compound & functional & result \\
\hline
AlH$_{3}$Cl/Rh(111) adsorption system & rev-vdW-DF2 & shortest interfacial Al–Rh bond, adsorbate Al to surface Rh 2.45 Å; shortest interfacial H–Rh bond, adsorbate H to surface Rh 1.61 Å; adsorbate Al–Cl bond length 2.10 Å; longest intra-adsorbate Al-H bond length 2.01 Å \\
AlCpCl2 adsorbed on Al/Rh-terminated RhAl(110) & rev-vdW-DF2 & shortest interfacial Al–Rh bond, adsorbate Al to surface Rh 2.44 Å; shortest Al-Al bond length at the adsorbate/surface interface 2.68 Å; shortest interfacial C–Rh bond, adsorbate C to surface Rh 2.25 Å; shortest interfacial C–Al bond, adsorbate C to surface Al 2.34 Å; shortest interfacial Cl–Rh bond, adsorbate Cl to surface Rh 2.58 Å; length of the longest C-C bond within the adsorbed species 1.51 Å \\